formula & system & theory & remark & result \\
\hline
Cl on O's site in amorphous In-Ga oxide (In:Ga = 3:1) & at an O site originally bonded to Ga at 1.89 Å, Ga at 1.98 Å, In at 2.15 Å, In at 2.45 Å, Fermi level at the conduction band minimum, against ½Cl2 and ½O2 & DD-PBE0 & a learned potential made the glass; not checked against measurements; one site in one model; includes a lasting rearrangement of the glass & formation energy (charge +1) 2.17 eV \\
N on Si's site near the interface of pseudomorphic Si0.75Ge0.25 on Si(001) & 0.3 Å into the Si0.75Ge0.25 from interface 1, at a site bonded to 1 Ge + 3 Si, Fermi level at the VBM of Si0.75Ge0.25, against N2 molecules and Si & r2SCAN meta-GGA & one site in one model; not checked against measurements & formation energy (charge +1) 1.42 eV; formation energy (charge 0) 1.25 eV; formation energy (charge -1) 1.59 eV \\
zinc substituting for silicon near the interface of amorphous SiO$_2$ on amorphous InGaZnO$_4$ & 1.1 Å into the amorphous SiO2 from interface 1, at a site bonded to 4 O, Fermi level at the VBM of amorphous InGaZnO4, against hcp Zn and Si & r2SCAN meta-GGA & one site in one model; not converged with the cell's size; not checked against measurements & formation energy (charge +1) 7.78 eV \\
cyclo[C(CHCH)CH(O)CHCHCH] adsorbed on Rh(100) & - & RPBE//rev-vdW-DF2 & the same calculation in rev-vdW-DF2 missed its lab check & formation energy (against CH4(g), H2O(g) and H2(g)) 9.39 eV \\